Calculated properties

[PET-OMat-S (machine-learned potential)] Sc4SSeTe4 [R3m, No. 160] (remark: doubtful: it includes the strain energy of another functional's geometry): E_form = -1.34 eV atom⁻¹
[hybrid DFT (HSE06)] MnFe2 [P-3m1, No. 164]: D(E) averaged from about 0.2 eV below to about 0.2 eV above EF = 0.455 states/eV per atom, spin polarisation near the Fermi level = -60.58 %, largest on-site spin moment = 3.576 μ_B